First-principles data

KTl₂InBr₄ (potassium thallium indium bromide) (#10), -0.8% isotropic strain within the (100) plane
functional: r2SCAN
lattice parameter a: 8.222 Å
lattice parameter b: 4.659 Å
cell parameter along the c axis: 8.094 Å
crystal density: 4.997 g/cm³
nearest-neighbor distance averaged over all atoms: 3.305 Å
minimum distance from Br to its nearest neighbors: 3.287 Å

MgGa₂SeS₂Te (#1)
functional: r2SCAN
lattice parameter a: 5.672 Å
lattice parameter b: 5.919 Å
cell parameter along the c axis: 6.596 Å
crystal density: 4.024 g/cm³
nearest-neighbor distance averaged over all atoms: 2.384 Å

MgCd₂Te₃ (magnesium cadmium telluride) (#36)
functional: r2SCAN
lattice parameter a: 13.83 Å
lattice parameter b: 7.984 Å
cell parameter along the c axis: 7.558 Å
crystal density: 5.029 g/cm³
nearest-neighbor distance averaged over all atoms: 2.811 Å
minimum distance from Mg to its nearest neighbors: 2.796 Å

BaCu2S2 (I41/amd)
functional: r2SCAN
lattice parameter a: 6.396 Å
cell parameter along the c axis: 12.22 Å
crystal density: 4.364 g/cm³
nearest-neighbor distance averaged over all atoms: 2.344 Å
minimum distance from Cu to its nearest neighbors: 2.140 Å
maximum first-shell bond length around copper: 2.140 Å